Within PBEsol, Ta$_2$HfC$_3$ (I4/mmm, tetragonal) (using the Ta$_2$NbC$_3$ cell parameters) is found to have a density of states within about 0.2 eV of the Fermi level of 0.275 states/eV per atom, a Drude plasma energy (mean over directions) of 6.902 eV, a Drude plasma energy (in the basal plane) of 6.790 eV, a Drude plasma energy (along c) of 7.119 eV, a resistivity times mean free path, ρλ (mean over directions) of 8.998 10⁻¹⁶ Ω m² and a resistivity times mean free path, ρλ (in the basal plane) of 9.195 10⁻¹⁶ Ω m².

WNbSi$_4$ (P4/mmm, tetragonal) was studied in PBEsol, where its elastic constant C33 equals 478.7 GPa, its elastic constant C44 equals 207.6 GPa, its Poisson's ratio (Hill average) equals 0.178, its longitudinal speed of sound in a polycrystal equals 7.479 km/s, its transverse speed of sound in a polycrystal equals 4.680 km/s and its elastic Debye temperature equals 638.6 K.